Crystal & Space group & Theory & Result & measured \\
\hline
RbGdMnTe3 & Cmcm & r²SCAN+rVV10 shifted to the HSE06 gap & RI at 589 nm (along a) 2.97; RI at 589 nm (along b) 2.61; c-axis refractive index at 589 nm 3.03 & - \\
RbBiNiBr$_{6}$ & P312 & r²SCAN+U+rVV10 shifted to the HSE06 gap & ordinary refractive index at 589 nm 2.07; c-axis refractive index at 589 nm 1.98 & - \\
BaAl$_{2}$Te$_{4}$ & Cccm & r²SCAN+rVV10 shifted to the HSE06 gap & RI at 589 nm (along a) 2.85; RI at 589 nm (along b) 2.65; c-axis refractive index at 589 nm 2.65 & - \\
BaSrTe4 & P4/nbm & r²SCAN+rVV10 shifted to the HSE06 gap & ordinary refractive index at 589 nm 3.99; c-axis refractive index at 589 nm 2.73 & - \\
LiCu$_{2}$PdCl$_{6}$ & P1 & r²SCAN shifted to the HSE06 gap & principal index of refraction at λ = 589 nm with vibration direction 44° from c 1.53; refractive index at 589 nm for light polarized at 30° to b 2.60; n(589 nm) at 19° from the a axis 2.84 & - \\
C4H10NO5P & P-1 & r²SCAN+rVV10 shifted to the HSE06 gap & refractive index at 589 nm for light polarized at 29° to b 1.52; principal index of refraction at λ = 589 nm with vibration direction 31° from c 1.57; n(589 nm) at 42° from the a axis 1.62 & - \\
Ba2Ag8S7 & Pmn21 & r²SCAN shifted to the HSE06 gap & RI at 589 nm (along a) 2.85; RI at 589 nm (along b) 3.07; c-axis refractive index at 589 nm 3.07 & - \\
KGd(SO4)2·H2O & P21/c & r²SCAN shifted to the HSE06 gap & RI at 589 nm (along b) 1.56; 589 nm index of refraction with vibration direction approximately normal to (100) 1.57; principal index of refraction at λ = 589 nm with vibration direction 10° from c 1.58 & refractive index 1.602 (single crystal, at 488 nm, greatest principal value, 298 K) \\
CsAgSe$_{4}$ & P2$_{1}$2$_{1}$2$_{1}$ & r²SCAN+rVV10 shifted to the HSE06 gap & RI at 589 nm (along a) 3.46; RI at 589 nm (along b) 3.18; c-axis refractive index at 589 nm 2.86 & - \\
NaSrBeF5 & C2/c & r²SCAN shifted to the HSE06 gap & c-axis refractive index at 589 nm 1.38; refractive index at 589 nm normal to the bc plane 1.39; RI at 589 nm (along b) 1.40 & - \\
Fr$_{2}$LiCrF$_{6}$ & P$\bar{3}$m1 & r²SCAN+U shifted to the HSE06 gap & ordinary refractive index at 589 nm 1.54; c-axis refractive index at 589 nm 1.56 & - \\
HTeO$_{3}$ & Pna2$_{1}$ & r²SCAN+rVV10 shifted to the HSE06 gap & RI at 589 nm (along a) 1.98; RI at 589 nm (along b) 2.09; c-axis refractive index at 589 nm 1.99 & - \\
KNaPuSe3 & P21/m & r²SCAN+rVV10 shifted to the HSE06 gap & RI at 589 nm (along b) 1.74; principal index of refraction at λ = 589 nm with vibration direction 13° from c 2.19; n(589 nm) at 11° from the a axis 2.39 & - \\
BaAgZr$_{2}$F$_{11}$ & I4$_{1}$/a & r²SCAN shifted to the HSE06 gap & ordinary refractive index at 589 nm 1.60; c-axis refractive index at 589 nm 1.62 & - \\
C$_{12}$H$_{10}$Cl$_{3}$NO$_{3}$S & P2$_{1}$/m & r²SCAN+rVV10 shifted to the HSE06 gap & RI at 589 nm (along b) 1.56; refractive index at 589 nm normal to the ab plane 1.84; RI at 589 nm (along a) 2.01 & - \\
CdIn2CrCl6 & I4/m & r²SCAN+U+rVV10 shifted to the HSE06 gap & ordinary refractive index at 589 nm 2.05; c-axis refractive index at 589 nm 2.13 & - \\
Na$_{5}$GdMo$_{4}$O$_{16}$ & I4$_{1}$/a & r²SCAN shifted to the HSE06 gap & ordinary refractive index at 589 nm 1.94; c-axis refractive index at 589 nm 1.95 & - \\
PH4Br & P4/nmm & r²SCAN+rVV10 shifted to the HSE06 gap & ordinary refractive index at 589 nm 1.96; c-axis refractive index at 589 nm 2.00 & - \\
KTlSO$_{4}$ & P2$_{1}$/m & r²SCAN shifted to the HSE06 gap & n(589 nm) at 31° from the a axis 1.70; principal index of refraction at λ = 589 nm with vibration direction 13° from c 1.71; RI at 589 nm (along b) 1.72 & - \\
BeSnP2 & I-42d & r²SCAN shifted to the HSE06 gap & ordinary refractive index at 589 nm 3.50; c-axis refractive index at 589 nm 3.32 & - \\
Ca$_{4}$RuN$_{4}$ & P$\bar{1}$ & r²SCAN shifted to the HSE06 gap & n(589 nm) at 58° from the a axis 2.32; refractive index at 589 nm for light polarized at 11° to b 2.92; principal index of refraction at λ = 589 nm with vibration direction 29° from c 2.99 & - \\
Rb2Ba(CO3)2 & R-3m & r²SCAN shifted to the HSE06 gap & ordinary refractive index at 589 nm 1.63; c-axis refractive index at 589 nm 1.51 & - \\
YCuTe$_{2}$ & P3m1 & r²SCAN+rVV10 shifted to the HSE06 gap & ordinary refractive index at 589 nm 4.32; c-axis refractive index at 589 nm 4.86 & - \\
HgZnTe2 & I-42d & r²SCAN shifted to the HSE06 gap with spin–orbit coupling & ordinary refractive index at 589 nm 3.61; c-axis refractive index at 589 nm 3.56 & - \\